First-principles data

HSE06 hybrid DFT predicts that a neutral In_Na center (site 1 of 2) in rhombohedral Na2InBiI6 in R3, No. 146 (supercell size: 40 atoms) has a computed widest band gap in the vicinity of the Fermi level of 2.067 eV and a computed energy gap between occupied and unoccupied states of 2.067 eV.
rVV10 predicts that a P_S center (site 2 of 2) in monoclinic Ge3S2Se in P2_1/m, No. 11 (1-in-8 replacement) has a substitutional energy of 1.44 eV.
HSE06 hybrid DFT predicts that the (010) surface plane of monoclinic Ga3AlAs2Sb2 in Cm, No. 8 (t_film = 10.5 Å) has a computed direct band gap of 1.195 eV.
WC predicts that a neutral Ti vacancy (site 2 of 3) in Ti5TaN6 in C2/m (36-atom cell, from the pure elements) (remark: doubtful: it includes the strain energy of another functional's geometry) has a formation enthalpy of 3.24 eV.